{"compound": "Zn3Ga", "space_group": "I4/mmm", "method": "HSE06", "E_f [eV atom⁻¹]": 0.04}
{"compound": "Ag2LaCu", "space_group": "F-43m", "method": "vdW-DF2", "remark": "doubtful: it includes the strain energy of another functional's geometry", "E_f [eV atom⁻¹]": -0.16}
{"compound": "Ti2TaMoNb2C6", "space_group": "C2", "system": "-1.5% (001) biaxial strain", "method": "PBEsol", "density of states within about 0.4 eV of the Fermi energy [states/eV per atom]": 0.335, "strain energy per atom [meV atom⁻¹]": 9.537, "mean in-plane stress σ∥ (positive = tensile) [GPa]": -9.897}
{"compound": "Hg2CuTi-type Ti2CoGe", "method": "r2SCAN", "GH [GPa]": 64.56, "modulus of elasticity (Hill average) [GPa]": 169.9, "C11 [GPa]": 226.7, "C12 [GPa]": 117.8, "C44 [GPa]": 72.38, "maximum local spin moment [μ_B]": 1.587}
{"compound": "MgPt5", "space_group": "Cmmm", "system": "+1.5% uniaxial strain along [100]", "method": "PBEsol", "density of states within about 0.2 eV of the Fermi energy [states/eV per atom]": 0.785, "strain energy per atom [meV atom⁻¹]": 1.949, "tension-positive uniaxial stress [GPa]": 2.940}
{"compound": "Ba2BiSbO6", "space_group": "C2/m", "system": "+3% uniaxial strain along [100]", "method": "HSE06", "computed energy gap [eV]": 2.67}
{"compound": "Hf2RuZn", "space_group": "P4/mmm", "method": "PBEsol", "θD^el [K]": 304.8}
{"compound": "Ti2C", "space_group": "R-3m", "method": "HSE06", "remark": "doubtful: it includes the strain energy of another functional's geometry", "E_f [eV atom⁻¹]": -0.78}
{"compound": "Y3OsZn2", "space_group": "P4/mmm", "method": "LDA", "density of states within about 0.2 eV of the Fermi energy [states/eV per atom]": 0.824}
{"compound": "AgPbSeF", "space_group": "P4/nmm", "system": "-1.5% (001) biaxial strain", "method": "LDA", "ε∞ (isotropic average)": 11.08, "long-wavelength index of refraction (isotropic average)": 3.329}
{"compound": "BaHCl2", "space_group": "P2/m", "method": "r2SCAN", "highest Gamma-point phonon wavenumber of the calculated cell [1/cm]": 4385}
{"compound": "27R-SiC", "space_group": "R3m", "system": "+1.6% biaxial strain in the (0001) plane, other dimensions held", "method": "PBEsol", "frequency of the lowest Γ-point optical mode (negative values denote imaginary frequencies) [1/cm]": 98.35, "ε∞ (isotropic average)": 7.276, "long-wavelength index of refraction (isotropic average)": 2.697, "optical birefringence (extraordinary minus ordinary)": 0.030, "observed": "unstrained SiC (moissanite, P63mc): size of the birefringence 0.043 (synthetic); unstrained SiC (phase not stated): electronic permittivity 6.7 (table mostly at 300 K), refractive index 2.57 (at 2000 nm, 298 K)"}
{"compound": "CsRb2Na3As2", "space_group": "R-3m", "method": "PBEsol", "E_f [eV atom⁻¹]": -0.31}
{"compound": "VTiWSi6", "space_group": "P2", "method": "PET-OMAD-S (machine-learned potential)", "E_f [eV atom⁻¹]": -0.56}
{"compound": "Ta2Si3C5", "space_group": "P3m1", "system": "-1.5% uniaxial strain along [0001]", "method": "PBEsol", "remark": "without LO-TO splitting", "highest optical phonon frequency at Γ [1/cm]": 817}
{"compound": "WAu3", "space_group": "Pmmm", "system": "same cell size and shape as WPt3", "method": "SG4", "computed energy gap [eV]": 0.00}
{"compound": "Sc2AsS", "space_group": "C2/m", "method": "PET-MAD-S 1.6 (machine-learned potential)", "mean atomic volume [Å^3/atom]": 19.1}
{"compound": "CaAuAg", "space_group": "Imma", "method": "r2SCAN", "ρ_calc [g/cm^3]": 8.870, "average nearest-neighbor distance ⟨dNN⟩ [angstrom]": 2.979, "lattice parameter along the a axis [angstrom]": 5.593, "lattice parameter b [angstrom]": 5.751, "c-axis lattice parameter [angstrom]": 8.030, "avg. NN distance at the Au site (6 neighbors) [angstrom]": 2.850}
{"compound": "CsNa2SbS4", "space_group": "I-42m", "method": "PET-OMat-S (machine-learned potential)", "GH [GPa]": 7.94, "modulus of elasticity (Hill average) [GPa]": 20.92, "C11 [GPa]": 39.48, "C12 [GPa]": 17.02, "C13 [GPa]": 12.25, "C33 [GPa]": 20.61}
{"compound": "SnGe2Se6", "space_group": "C2/c", "method": "HSE06", "computed energy gap [eV]": 2.12}
{"compound": "Y4In2O9", "space_group": "Cm", "method": "r2SCAN", "E_f [eV atom⁻¹]": -3.12}
{"compound": "LaFBr2", "space_group": "P6_3/mmc", "method": "LDA", "remark": "without LO-TO splitting", "highest optical phonon frequency at Γ [1/cm]": 329}
{"compound": "ordered Ba0.5Sr0.5AgP", "space_group": "P-3m1", "method": "PBEsol+SOC", "remark": "without LO-TO splitting", "highest optical phonon frequency at Γ [1/cm]": 241}
{"compound": "CsVOBrCl3", "space_group": "P1", "system": "-1% (100) biaxial strain", "method": "PBEsol", "remark": "without LO-TO splitting", "highest optical phonon frequency at Γ [1/cm]": 1042}
{"compound": "Rb2NaInF6", "space_group": "I4/m", "system": "+3.6% (110) biaxial strain", "method": "HSE06", "computed direct gap Eg,dir [eV]": 7.569}
{"compound": "LaTiCu2Ga", "space_group": "I-4m2", "method": "HISS", "remark": "doubtful: it relaxed to a cell whose proportions differ from the given one's by over 8%", "frequency of the lowest Γ-point optical mode (negative values denote imaginary frequencies) [1/cm]": 110.0}
{"compound": "CaV2O6", "space_group": "C2/m", "system": "-0.5% uniaxial strain along [001]", "method": "PBEsol", "mean atomic volume [Å^3/atom]": 14.7}
{"compound": "WSnSSe3", "space_group": "Pmn2_1", "method": "TASK", "density of states within about 0.4 eV of the Fermi energy [states/eV per atom]": 0.310}
{"compound": "Li3H2F", "space_group": "Immm", "method": "AK13", "computed direct gap Eg,dir [eV]": 7.793}
{"compound": "CuAuAgIn2", "space_group": "P3m1", "method": "HISS", "density of states within about 0.2 eV of the Fermi energy [states/eV per atom]": 0.219}
{"compound": "Pt5SnSb", "space_group": "P4/mmm", "method": "HSE06", "computed energy gap [eV]": 0.00}
{"compound": "MgCu2Sn2", "space_group": "C2/m", "method": "r2SCAN", "E_f [eV atom⁻¹]": 0.00}